Calculated properties

Ti4PtNiAl6 (Imm2, no. 44) (-0.5% isotropic strain within the (001) plane) was studied in EAM (force field), where its V/N equals 16.2 A^3/atom.
Within CHGNet 0.3.0 (machine-learned potential), Sr3TiAl2O9 (P-3m1) (+3% uniaxial strain along [0001], other dimensions held) is found to have a strain energy Es of 8.394 meV atom⁻¹ and a uniaxial stress σ (positive in tension) of 7.564 GPa.
Within DFT-LDA, TaPt2Se3Te3 (Cm) (at 4 GPa) (remark: doubtful: the average over energy may be far from the value at the Fermi level itself, and can even change the other way) is found to have an average DOS within approximately ±0.2 eV of the Fermi level of 0.495 states/eV per atom.
YScFe2CGe2 (Cm, no. 8) was studied in r2SCAN meta-GGA, where its E_f equals -0.52 eV atom⁻¹.
SrSb4O6Br2 (I4/mmm, no. 139) (-1.5% isotropic strain within the (001) plane) was studied in HSE06+D3, where its V/N equals 17.8 A^3/atom.
Within revTPSS, RuRh2In3 (P4/mmm, no. 123) is found to have a calculated band gap Eg of 0.00 eV.
ordered Ge0.5Si3.5C (R3m, no. 160) (-0.5% isotropic strain within the (11-20) plane) was studied in GFN1-xTB (tight binding), where its calculated band gap Eg equals 0.00 eV.
In3Ga4P4As3 (R3m) was studied in SevenNet-l3i5 (machine-learned potential), where its E_f equals -0.29 eV atom⁻¹.
Within rev-vdW-DF2, ordered Sn0.5Ge0.5O (Pc, no. 7) is found to have a strong optical absorption onset E_onset at 10 μm⁻¹ of 2.910 eV, a power reflection coefficient at 589 nm of 23.68 %, an index of refraction n for 589 nm light of 2.896, an extinction coefficient κ (λ = 589 nm) of 0.011, an index of refraction n for 193 nm light of 1.547 and an extinction coefficient κ (λ = 193 nm) of 1.251.
TaTiSe4 (P-3m1) was studied in r2SCAN+D3(BJ), where its calculated band gap Eg equals 0.00 eV.
Within r2SCAN meta-GGA, Cu5Ir (Cmmm, no. 65) is found to have an average DOS within approximately ±0.2 eV of the Fermi level of 0.468 states/eV per atom.
Within r2SCAN meta-GGA, CsZn4N2As (P4/mmm, no. 123) is found to have an a-axis length of 3.787 Å, a c of 9.776 Å, a density ρ of 5.889 g/cc and a nearest-neighbor distance averaged over all atoms of 2.324 Å.